Compound & Symmetry & System & Functional & Remark & Result \\
\hline
Ta$_5$N$_6$ & P6$_3$/mcm & Au$_{i}$ migration & r2SCAN meta-GGA & not checked against measurements; the ideal crystal is unstable in this method; may be a little too low, as the path may rely on the cell's periodic images & barrier to migration parallel to the (001) plane 3.65 eV; upper bound on the migration barrier for three-dimensional diffusion 6.34 eV; formation energy of the highest transition state for Au migration, referenced to bulk Au 9.61 eV \\
near-interface V_Si at SiO$_2$/4H-SiC(11$\bar{2}$0) & - & in 4H-SiC, d = 2.3 Å from interface 1, site CN = 4 (C) & HSE06 hybrid DFT & one site in one model; this method missed its lab check & thermodynamic transition level ε(-2/-3) relative to the 4H-SiC valence band maximum 3.10 eV; ε(-2/-3) relative to the conduction band minimum of 4H-SiC, measured downward 0.04 eV; -2/-3 trap level above the valence band edge of amorphous SiO$_2$ 5.49 eV; (-2/-3) charge transition level below the CBM of amorphous SiO$_2$ 1.98 eV \\
reactant complex of the gas-phase reaction Mo(cyclo[CH2CHCHCHCHCHCH])(CO)2 + Si(CH3)(OSiH3)3 → Mo(cyclo[CH2CHCHCHCHCHCH])(Si(OSiH3)3)(CH3)(CO)2 & - & singlet; second reactant: a molecular model of a methyl; surface modeled: a low-k organosilicate & ωB97X-D3(BJ) & - & S$_{rel}$ (298 K, 1 bar, separated reactants as zero) -211.0 J/(mol K); length of the extra molybdenum-silicon bond connecting the two reaction partners 2.49 Å; Mayer bond order for the additional inter-reactant Mo-Si bond 0.73; length of the extra molybdenum-hydrogen bond connecting the two reaction partners 1.73 Å; Mayer bond order for the additional inter-reactant Mo-H bond 0.54; length of the extra carbon-silicon bond connecting the two reaction partners 2.67 Å \\
Mo vacancy near the interface of a-SiO$_2$ on single-layer MoS$_2$ & - & 3.1 Å into the monolayer MoS2 from interface 2, at a site bonded to 6 S, Fermi level at the VBM of monolayer MoS2, against bcc Mo & r²SCAN+rVV10 & one site in one model; not checked against measurements & E$_f$ (q = -2) 9.46 eV \\